## Al<sub>3</sub>NiPt (P3m1, trigonal)
r²SCAN results
second-order elastic constant C<sub>33</sub>: 317.1 GPa
second-order elastic constant C<sub>44</sub>: 93.24 GPa
Hill-averaged Poisson ratio: 0.260
speed of sound (longitudinal, polycrystalline): 6.014 km/s
transverse elastic wave velocity in the polycrystal: 3.426 km/s
Debye temperature from elastic constants: 461.9 K

## SrMg<sub>4</sub>Ge<sub>3</sub> (P4/mmm, tetragonal)
HSE results
second-order elastic constant C<sub>33</sub>: 109.7 GPa
second-order elastic constant C<sub>44</sub>: 42.19 GPa
Hill-averaged Poisson ratio: 0.188
speed of sound (longitudinal, polycrystalline): 5.401 km/s
transverse elastic wave velocity in the polycrystal: 3.349 km/s
Debye temperature from elastic constants: 388.1 K

## Rb2CaBr2I2 (I4/mmm)
r²SCAN results
second-order elastic constant C<sub>33</sub>: 27.21 GPa
second-order elastic constant C<sub>44</sub>: 3.92 GPa
Hill-averaged Poisson ratio: 0.294
speed of sound (longitudinal, polycrystalline): 2.675 km/s
transverse elastic wave velocity in the polycrystal: 1.446 km/s
Debye temperature from elastic constants: 137.8 K

## Hf5ZrO3 (R3)
r²SCAN results
second-order elastic constant C<sub>33</sub>: 313.1 GPa
second-order elastic constant C<sub>44</sub>: 118.0 GPa
Hill-averaged Poisson ratio: 0.253
speed of sound (longitudinal, polycrystalline): 5.179 km/s
transverse elastic wave velocity in the polycrystal: 2.978 km/s
Debye temperature from elastic constants: 395.5 K

## Rb2CaSe2O8 (R-3m), on the lattice of Rb2PbSe2O8
HSE results
second-order elastic constant C<sub>33</sub>: 45.31 GPa
second-order elastic constant C<sub>44</sub>: 12.47 GPa
Hill-averaged Poisson ratio: 0.282
speed of sound (longitudinal, polycrystalline): 3.518 km/s
transverse elastic wave velocity in the polycrystal: 1.938 km/s
Debye temperature from elastic constants: 251.2 K

## Ba<sub>2</sub>SBr<sub>2</sub> (R-3m, rhombohedral), at the lattice parameters of Pb<sub>2</sub>SBr<sub>2</sub>
rev-vdW-DF2 results
second-order elastic constant C<sub>33</sub>: 66.21 GPa
second-order elastic constant C<sub>44</sub>: 26.08 GPa
Hill-averaged Poisson ratio: 0.375

## KLaSn<sub>2</sub>O<sub>6</sub> (P4/mmm, tetragonal)
r²SCAN results
second-order elastic constant C<sub>33</sub>: 321.1 GPa
second-order elastic constant C<sub>44</sub>: 85.01 GPa
Hill-averaged Poisson ratio: 0.263
speed of sound (longitudinal, polycrystalline): 6.836 km/s
transverse elastic wave velocity in the polycrystal: 3.879 km/s
Debye temperature from elastic constants: 540.2 K

## WIr8 (I4/mmm)
GGA-PBEsol results
second-order elastic constant C<sub>33</sub>: 622.1 GPa
second-order elastic constant C<sub>44</sub>: 283.5 GPa
Hill-averaged Poisson ratio: 0.242
speed of sound (longitudinal, polycrystalline): 5.575 km/s
transverse elastic wave velocity in the polycrystal: 3.253 km/s
Debye temperature from elastic constants: 443.7 K